When V2GaB [P63/mmc] (on the lattice of V2GaC) is calculated with AM05, the density of states within about 0.2 eV of the Fermi energy is 0.318 states/eV per atom.
When MnGeSe4 [C2/m] (ferromagnetic) is calculated with rVV10, the magnetic moment per atom is 0.42 μB per atom.